- InAl2P2N (space group P3m1): hybrid DFT (HSE06) (remark: doubtful: it includes the strain energy of another functional's geometry) formation enthalpy -0.5 eV atom⁻¹
- BeCdZn2S4 (space group R3m): MACE-MPA-0 (machine-learned potential) formation enthalpy -0.8 eV atom⁻¹
- Mg3Au2Cu (space group Cmmm): vdW-DF-cx formation enthalpy -0.4 eV atom⁻¹
- WRuCoNi (space group Pmmm): DFT (r2SCAN) formation enthalpy 0.0 eV atom⁻¹
- YIrAl (space group P-62m): TM formation enthalpy -0.8 eV atom⁻¹
- ZnMg3SeTe3 (space group Pmm2): AM05 formation enthalpy -0.8 eV atom⁻¹
- Mg2PdAg (space group P4/mmm): DFT-PBEsol formation enthalpy -0.5 eV atom⁻¹
- SrMgAsO4F (space group C2/c): r2SCAN+D3(BJ)-ATM (remark: doubtful: it includes the strain energy of another functional's geometry) formation enthalpy -2.8 eV atom⁻¹
- Ba2Hf3S8 (space group C2/m): DFT (LDA) formation enthalpy -2.0 eV atom⁻¹
- MgZn3Se4 (space group R3m): r2SCAN+rVV10 (remark: doubtful: it includes the strain energy of another functional's geometry) formation enthalpy -1.0 eV atom⁻¹
- CrMoSi4C6 (space group P3m1): DFT (LDA) (remark: doubtful: it includes the strain energy of another functional's geometry) formation enthalpy 0.1 eV atom⁻¹
- CsYCdCl6 (space group P312): hybrid DFT (HSE06) formation enthalpy -2.0 eV atom⁻¹